Calculated properties

4H-SiC, interstitial C, 4H polytype, charge +1, spin 1/2, about C1 symmetry, nucleus: C with 1 C at 1.31 Å and 2 Si at 1.83 to 1.84 Å, part of the defect, 1.31 Å from the atom with the most spin by HSE06 => smallest-magnitude principal component of the carbon-13 HFC tensor -21.6 MHz, intermediate-magnitude principal value of the ¹³C hyperfine tensor -33.0 MHz, A(¹³C) principal value (largest in magnitude) 64.0 MHz, core-polarization contribution to the ¹³C isotropic hyperfine coupling constant -29.0 MHz
interstitial H near the interface of SiO2 on the polar faces of 4H-SiC, 1.5 Å into the amorphous SiO2 from interface 2, the C face, (000-1), of 4H-SiC against SiO2, bonded to 2 O at charge +1, bonded to 1 O at charge -1 by HSE06 (remark: one site in one model; a metastable level; includes a wider rearrangement of the stack; the H stays a proton, with its electrons on the stack's own atoms; not converged with the cell's size; its depth differs with its charge; this method missed its lab check) => 0/-1 CTL referenced to the 4H-SiC VBM 1.32 eV, EC − ε(0/-1) of 4H-SiC 1.81 eV, thermodynamic transition level ε(0/-1) relative to the valence band maximum of amorphous SiO2 3.61 eV, EC − Et (0/-1, a-SiO2) 3.86 eV